{"compound": "low-density a-InGaZnO₄ model with ρ = 5.53 g·cm⁻³", "system": "O atom (neighbours Ga at 1.82 Å (which has 4 O), Ga at 1.84 Å (4 O), Zn at 1.97 Å (3 O); 2.66 Å from the defect) at an O vacancy (charge 0; the missing O was bonded to 2 Ga and 2 Zn; nearest metals Ga at 1.2 Å, Zn at 1.8 Å, Zn at 1.9 Å, Ga at 2.6 Å and Ga at 2.9 Å)", "method": "r²SCAN", "remark": "such values missed their lab check; a learned potential made the glass", "¹⁷O C_Q [MHz]": 4.60, "quadrupolar asymmetry": 0.55}
{"compound": "gas-phase dissociative electron attachment e⁻ + SiH3(hmds) → SiH3 + hmds⁻", "system": "hmds: bis(trimethylsilyl)amido", "method": "r²SCAN-D4//ωB97X-D3(BJ)", "remark": "not checked against measurements", "thermochemical onset at 0 K [eV]": 1.76}
{"compound": "amorphous Al2O3 with 7.2 OH per nm²", "system": "reaction CHO2* + H* → H2 + CO2* at a full inhibitor layer of HCOOH (bound by HCOOH + OH* → CHO2* + H2O; 4.5 per nm²), 1.11 nm² cell", "method": "r²SCAN+rVV10", "remark": "one patch of a glass that a learned potential made; the slab has a lower form", "H-H separation at the saddle point (bond formed in the reaction) [Å]": 0.87, "C–H separation at the saddle point for the bond that breaks [Å]": 1.61, "O–H separation at the saddle point for the bond that breaks [Å]": 1.42, "lower bound on the magnitude of the imaginary vibrational frequency at the transition state [1/cm]": 776}
{"compound": "AsEt3 adsorbed on bare Cu(111)", "system": "non-dissociative adsorption, θ = 0.67 nm⁻²", "method": "vdW-DF2", "remark": "the same calculation in r2SCAN+rVV10 missed its lab check", "Ead (negative values indicate attraction to the surface) [eV]": -0.95}
{"compound": "monoclinic ZrO2", "space_group": "P21/c", "system": "Hf on Zr's site next to interstitial H, charge -1, C1 symmetry, local vibrational mode: the 3rd highest of 3", "method": "RPBE at r²SCAN's lattice", "wave number within the harmonic approximation [1/cm]": 938}
{"compound": "gas-phase dissociative ionization e⁻ + HfF(NMe2)3 → HfF(NMe2)2⁺ + NMe2 + 2 e⁻", "method": "PBE0-D3(BJ)//ωB97X-D3(BJ)", "remark": "not checked against measurements", "thermochemical onset at 0 K [eV]": 9.90}
{"compound": "an O vacancy with added N near the interface of amorphous Al2O3 on bixbyite In2O3(001)", "system": "1.2 Å into the amorphous Al2O3 from interface 1", "method": "HSE06", "remark": "one site in one model; a lower structure may be missing; not checked against measurements", "energy gain on capture of a free N atom (positive if bound) without change of the charge state +2 [eV]": 1.47, "nitrogen binding energy relative to the gas-phase atom (Fermi level at the valence-band maximum of In₂O₃ in the bixbyite structure, positive if favourable) [eV]": 2.79, "Eb vs. free N atom (EF = Ev + Eg/2 in bixbyite In₂O₃, > 0 if bound) [eV]": 1.49, "energy cost of removing the bound N as a free atom with EF at the conduction band edge of bixbyite-phase In₂O₃ [eV]": 2.69}
{"compound": "Si-I", "system": "pair made of the H interstitial and the Fe interstitial (Hᵢ–Feᵢ), total magnetic moment 2 μB for q = +1 and 3 μB for q = 0, metastable configuration at q = +1", "method": "DD-r²SCAN", "remark": "such values missed their lab check", "vertical optical emission energy, conduction band to defect, charge +1 before capture [eV]": 0.86, "vertical electron photoionization energy of the defect in charge state 0 [eV]": 1.03, "vertical photoluminescence energy for hole capture at charge 0 [eV]": 0.12, "vertical optical ionization energy, hole to the valence band, initial charge state +1 [eV]": 0.28}
{"compound": "bare Ru(0001)", "system": "reaction HfCp(NMe2)3 → C11H22HfN3* + H* (by C-H scission; HfCp(NMe2)3 = (cyclopentadienyl)tris(dimethylamido)hafnium) at a full inhibitor layer of trichloro(propyl)silane (bound by Si(nPr)Cl3 → SiC3H7Cl* + 2 Cl*; 1.3 per nm²), 1.57 nm² cell, gas at 10 Pa", "method": "transition-state theory on r²SCAN+rVV10", "remark": "not checked against measurements; assumes that the H is carried off; the inhibitors move aside, over an unknown barrier; with estimated vibrations", "log10 of net reaction events per site per second at 150 °C, disregarding competing reactions": -1.0, "log10 of net reaction events per site per second at 250 °C, disregarding competing reactions": 1.7, "log10 of net reaction events per site per second at 350 °C, disregarding competing reactions": 3.4}
{"compound": "polar orthorhombic (Pca21) ZrO2 with Sc on 6.25% of the cation sites and compensating vacancies on 1.56% of the O sites", "system": "(001) film at -2% biaxial strain, one quasi-random Zr30Sc2O63 cell, uniform polarization reversal with the polar and spacer layers swapping roles", "method": "LDA", "remark": "not checked against measurements", "transition-state energy for polarization switching, relative to the initial polar state [meV per formula unit]": 32.4, "energy of the switched state relative to the initial state, with the dopant sites unchanged [meV per formula unit]": 18.4, "Psp (half the switching charge along c) [μC cm⁻²]": 56.0}
{"compound": "substitutional hydrogen on an oxygen site, H_O, in amorphous indium gallium zinc oxide (In:Ga:Zn = 1:2:1)", "system": "averaged across sites", "method": "HSE06", "remark": "a learned potential made the glass; not checked against measurements; the RPA puts such levels lower in energy; some of its traps are shallow in r2SCAN, and may ionise in a larger cell", "charge-state transition level (1+/1-) under the CBM [eV]": -0.55, "trap depth below EC of the (+1/-1) level, after any downhill migration hop in each charge state [eV]": -0.66}
{"compound": "hydroxylated monoclinic-phase HfO₂ (-111), OH site density 2.3 per nm² terminal plus 2.3 per nm² bridging", "system": "reaction O-H* + (O)2Hf(NMe2)2* → (O)3Hf(NMe2)* + HNMe2 (later ligand exchange; following O-H* + Hf(NMe2)4 → O-Hf(NMe2)3* + HNMe2 and then O-H* + O-Hf(NMe2)3* → (O)2Hf(NMe2)2* + HNMe2; the grafted Hf is bonded to four O of the surface), 1.31 nm² surface cell", "method": "transition-state theory on RPBE//r²SCAN+rVV10", "remark": "r2SCAN+rVV10 missed its lab check on barriers; may be largely strain; the products lie above the transition state", "common logarithm of the rate constant in s⁻¹ for going from the path's initial state over the barrier at 100 °C": 2.5, "common logarithm of the rate constant in s⁻¹ for going from the path's initial state over the barrier at 200 °C": 4.6, "common logarithm of the rate constant in s⁻¹ for going from the path's initial state over the barrier at 300 °C": 5.9, "common logarithm of the rate constant in s⁻¹ for going from the path's initial state over the barrier at 400 °C": 6.9}
{"compound": "oxygen vacancy in amorphous In–Ga–Zn–O (In:Ga:Zn = 3:1:1)", "system": "4-site average, local environment of the O site: 3 In", "method": "HSE06", "remark": "a learned potential made the glass; probably too shallow; leaves out levels buried in the valence band; some of its traps are shallow in r2SCAN, and may ionise in a larger cell", "EKS − E_CBM for the filled defect level, q = 0 [eV]": -1.22}
{"compound": "amorphous In-Zn-O with In:Zn = 1:2", "system": "Zn atom (bonded to 4 O; 4.00 Å from the defect) at an O vacancy (charge +2; the missing O was bonded to 3 In and 1 Zn; nearest metals In at 2.3 Å, Zn at 2.5 Å, In at 2.7 Å, In at 3.2 Å and In at 3.3 Å)", "method": "HSE06 on r²SCAN geometries", "remark": "such values missed their lab check; a learned potential made the glass; the sign means little, as η is near 1", "⁶⁷Zn quadrupolar coupling constant C_Q [MHz]": 18.1}
{"compound": "α-quartz SiO₂", "space_group": "P3₂21", "system": "pair made of a Hf dopant on a Si site and an As dopant on a Si site (Hf_{Si}–As_{Si}), charge +1, atom: Hf with 4 O at 1.90 to 1.99 Å, part of the defect", "method": "r²SCAN ΔSCF", "remark": "such values missed their lab check, which had only other elements; the frozen core may make Hf's shifts 10 to 20% too large", "Hf 4f BE shift referenced to the hafnium-on-silicon defect with charge 0 [eV]": 1.15, "initial-state component of the Hf 4f XPS chemical shift, referenced to hafnium substituting for silicon in the 0 charge state [eV]": 1.18, "core-hole screening contribution to the Hf 4f binding-energy shift with respect to substitutional Hf_Si with charge 0 [eV]": -0.03}
{"compound": "[CoCl(H₂O)₅]²⁺(aq)", "system": "S = 0 state in an octahedral environment", "method": "B3LYP-D4/C-PCM with no outer waters", "Co-Cl distance [Å]": 2.213, "shortest Co–OH2 bond length [Å]": 1.919, "Co–H2O bond length (max) [Å]": 1.962}
{"compound": "the gas-phase ion-pair formation e⁻ + NiBr(NH2) → Ni(NH2)⁺ + Br⁻ + e⁻", "method": "ωB97M-V//ωB97X-D3(BJ)", "remark": "not checked against measurements", "thermochemical onset at 0 K [eV]": 7.90}
{"compound": "amorphous HfO₂ on an amorphous In₃GaZn₂O₈ substrate", "system": "mean line of the regular O atoms inside the amorphous HfO2 in a stack", "method": "HSE06 ΔSCF", "remark": "one small model of the interface; includes this model's interface dipole", "oxygen 1s binding energy minus its average over the interior of the amorphous In₃GaZn₂O₈ layer [eV]": -0.16}
{"compound": "fcc Ir", "system": "Al on a lattice site (Al_{Ir})", "method": "r²SCAN", "remark": "the same calculation in PBEsol missed its lab check", "triply degenerate eigenvalue of the elastic dipole tensor (> 0 for dilatation of the crystal) [eV]": -1.5}
{"compound": "clean Mo(110) surface", "system": "MoO2Cl2 adsorbed on a full inhibitor layer of methanesulfonic acid (bound by MeSO3H → CH3SO3* + ½ H2; 5.9 per nm²), less one molecule per cell,, supercell area 1.54 nm², p_gas = 10 Pa", "method": "transition-state theory on r²SCAN+rVV10", "remark": "not checked against measurements; the reference layer relaxed to a lower form; with estimated vibrations", "log10(θ) at adsorption-desorption equilibrium for the intact molecule, 400 °C, reactions ignored": -4.8}
{"compound": "SiBCN glass (H atomic fraction 8%, model stoichiometry Si₂₈B₂₄N₅₄C₈H₁₀)", "system": "one He atom, lowest-energy site in one cell, centered 2.6 Å from the nearest atom of the pristine glass, shortest contact He–H 2.60 Å", "method": "rev-vdW-DF2 on r²SCAN+rVV10 geometries", "remark": "not checked against measurements; the glass is a bond-switching model", "E_sol (vs. free gas, < 0 if bound) [eV]": -0.05}
{"compound": "amorphous Si₃N₄ surface terminated with 4.3 NH₂ and 4.3 NH per nm²", "system": "etch step (*N)3Si(NH2) + HF(g) + H2O(g) → (*N)2SiF(NH2) + *NH + H2O(g) (HF breaking the Si-N back bond, with H2O as the proton's relay), at the Si atom initially coordinated to four N atoms at 1.72, 1.75, 1.77 and 1.77 Å, breaking the 1.77 Å bond, 1.16 nm² supercell", "method": "r²SCAN+rVV10", "remark": "its edge-sharing tetrahedra may be unusually reactive; one patch of a glass that a learned potential made; one site of one small amorphous model; the surface is metastable, as it has a lower form", "ZPE correction to the reaction energy (separated reactants → separated products) [eV]": 0.13}
{"compound": "amorphous Ga-Zn-O with Ga:Zn = 2:1", "system": "O atom (bonded to 3 Ga at 1.83 to 2.00 Å), defect-free quenched configuration #1", "method": "LAK on r²SCAN geometries", "remark": "such values missed their lab check; a learned potential made the glass", "¹⁷O C_Q [MHz]": 5.15}
{"compound": "dissociation of MoF₆* into MoF₅* and F* on the Si-terminated (112) surface of tetragonal MoSi₂ precovered with 9.7 F atoms/nm²", "system": "surface cell area 1.24 nm²", "method": "RPBE//rev-vdW-DF2", "remark": "the barrier may be too high, as the path starts above the reactants' lowest state; the surface itself rearranges; the layer rearranges into a higher form than its reference, and a lower one may exist; may include a further rebuilding of the surface; the clean surface's value is doubtful; the top lies below the separated reactants or products", "ETS(covered) − ETS(clean), both relative to the gas phase [eV]": 1.96}
{"compound": "Σ29 (520)[001] symmetric tilt grain boundary in fcc Au", "method": "r²SCAN", "remark": "this method missed its lab check", "GBE [J/m^2]": 0.416, "Vxs/A [Å]": 0.36}
{"compound": "the gas-phase reaction TeMe(SMe) → TeMe + SMe", "method": "a collision-limit estimate on PBE0-D3(BJ)", "remark": "not checked against measurements; spin-orbit coupling is treated only roughly", "common logarithm of an upper bound on the high-pressure-limit rate constant in s⁻¹ at 200 °C": -5.8, "common logarithm of an upper bound on the high-pressure-limit rate constant in s⁻¹ at 300 °C": -1.7, "common logarithm of an upper bound on the high-pressure-limit rate constant in s⁻¹ at 400 °C": 1.1}
{"compound": "Ia-3 In₂O₃ containing 1.9×10²¹ Zr atoms/cm³ in place of 6.25% of the In atoms", "system": "ordered array of neutral impurities, 6 nearest-neighbor O, pure host's r2SCAN lattice, local symmetry 2, spin-orbit coupling neglected", "method": "TASK on r²SCAN geometries", "remark": "not checked against measurements; another form is close in energy, and other methods may prefer it", "Ev(doped) − Ev(undoped) for the lowest sublevel of the split edge [eV]": -0.165, "lowest-sublevel spectral weight of the split valence band edge Ev [%]": 39, "dopant-induced energy shift of the second-lowest-lying state split from the valence-band edge [eV]": -0.071, "spectral weight w of the second-lowest-lying state split from the VB edge [%]": 50}
{"compound": "polar Pca2₁ Hf₀.₅Zr₀.₅O₂ with cation-site fractions of 12.5% In and 12.5% Ta", "system": "zero external stress, single Hf₁₂Zr₁₂In₄Ta₄O₆₄ SQS cell, concerted ferroelectric switching via tetragonal geometry", "method": "r²SCAN+rVV10", "remark": "this method missed its lab check; real films switch at far lower fields", "Ec,int from the path's maximum slope, forward direction [MV/cm]": 13.1, "intrinsic coercive field from the maximum slope of the switching path, backward [MV/cm]": 12.5}
{"compound": "regular Al-O bond near the interface of Al2O3 on Ga-terminated GaAs(001)", "system": "1.2 Å into the amorphous Al2O3 from interface 1, the upper cation-terminated (001) face of GaAs against Al2O3, total charge 0, reaction: Al-O + H2 → Al-H + H-O", "method": "r²SCAN", "remark": "one path at one site in one model; not checked against measurements", "energy barrier from the initial state to the transition state [eV]": 0.77, "activation energy of the reverse reaction [eV]": 0.24, "energy of reaction (final minus initial state) [eV]": 0.53}
{"compound": "clean germanium (100) surface with p(2×2) ordering of buckled dimers", "system": "Ge2H6 adsorbed, 1.28 nm² supercell", "method": "r²SCAN+rVV10", "shortest hydrogen–germanium distance, from the molecule to the surface [Å]": 1.90, "Δd_max(Ge–H)/d0 upon adsorption [%]": 5}
{"compound": "a-In–Ga–Zn–O with cation ratio In:Ga:Zn = 1:3:2", "system": "O atom (bonded to 1 In and 2 Ga at 1.84 to 2.09 Å), defect-free quenched configuration #4", "method": "r²SCAN", "remark": "such values missed their lab check; a learned potential made the glass", "¹⁷O C_Q [MHz]": 5.54, "quadrupolar asymmetry": 0.19}
{"compound": "(100)-oriented δ-ZnCl₂ surface", "system": "ligand transfer Cl* + H(Me2amd) → Me2amd* + HCl (Me2amd = N,N'-dimethylacetamidinate), which hands Me2amd to a top Zn atom (originally bonded to 4 Cl), 1.82 nm² surface cell", "method": "r²SCAN+rVV10", "remark": "other bonds change too; the product has a lower form", "d_N-Zn (new bond, product) [Å]": 1.99}